Within r²SCAN+rVV10, SnCl2F2 (space group P-1) is found to have a 5s-projected electron count per Sn site in the occupied bands of 0.8, a mean energy of the filled tin 5s states measured from the valence band edge of -7.81 eV, a 5p-projected electron count per Sn site in the occupied bands of 0.9, a mean energy of the filled tin 5p states measured from the valence band edge of -4.02 eV, a 3p-projected electron count per Cl site in the occupied bands of 5.3 and a mean energy of the filled chlorine 3p states measured from the valence band edge of -1.16 eV.